Formula & Case & Functional & Remark & Binding energy of the solute–V_Nb pair at neighbouring sites (positive = bound) [eV] & Vacancy-mediated migration barrier into an adjacent Nb vacancy [eV] & Vacancy-hop activation energy relative to Nb self-diffusion (migration barrier difference minus binding energy) [eV] \\
\hline
Na on Nb's site in amorphous NbN & mean over sites & PBEsol on r2SCAN geometries & not checked against measurements; a learned potential made the glass; sites were chosen for an easy hop of the host's atom & 0.11 & 0.34 & -1.63 \\